Calculated properties

Li8Ga3 (space group R-3m, no. 166) by PBE => volume 15.8 Å³/atom
VNiSi (space group Pnma, no. 62), spin-paired calculation by r²SCAN => volume 12.0 Å³/atom
CsAuBrCl2 (space group Imm2, no. 44) by r²SCAN+rVV10 => volume 30.4 Å³/atom
Ge3VO8 (space group Pmmm, no. 47) by r²SCAN => volume 9.4 Å³/atom